DFT results

At the r2SCAN meta-GGA level, the (10-12) surface of Mn3Pt [P63/mmc] shows an electron work function of 4.08 eV.

According to r2SCAN+rVV10, the (013) surface of Rb6Au2Se [Immm] has an electron work function of 1.86 eV.

At the r2SCAN meta-GGA level, the (021) surface of NbV2C [Cmcm] shows an electron work function of 4.20 eV.

At the r2SCAN meta-GGA level, the (211) surface of cubic perovskite SrVO3 shows an electron work function of 3.89 eV.

At the r2SCAN meta-GGA level, the (151) surface of Sr2Zn3Sn6 [Cmcm] shows an electron work function of 3.78 eV.

At the r2SCAN meta-GGA level, the (11-22) surface of NbCu2 [P6/mmm] shows an electron work function of 4.30 eV.

According to r2SCAN meta-GGA, the (211) surface of A15 V3Ge [Pm-3n] has an electron work function of 3.99 eV.

At the r2SCAN meta-GGA level, the (201) surface of LaNiGa [Pnma] (no spin) shows an electron work function of 3.25 eV.